DFT results

Cl-terminated Si0.5Ge0.5(100)-(2×1) (one Cl per dimer atom), recoil ejection of GeCl from the surface, kick along the outward normal to the group GeCl as a whole, which has 2 Ge-Ge and 1 Ge-Si bonds to the surface and whose Ge lies 2.05 Å below the highest atom, 1.22 nm² cell at 0 K, one trajectory after a recoil of 7.011 eV | r2SCAN molecular dynamics | Δz(GeCl, t = 15.48 fs) 0.540 Å | Δz(GeCl, t = 31.81 fs) 1.04 Å | Δz(GeCl, t = 50.45 fs) 1.51 Å | Δz(GeCl, t = 76.58 fs) 2.06 Å | Δz(GeCl, t = 100.43 fs) 2.50 Å | Δz(GeCl, t = 132.23 fs) 3.01 Å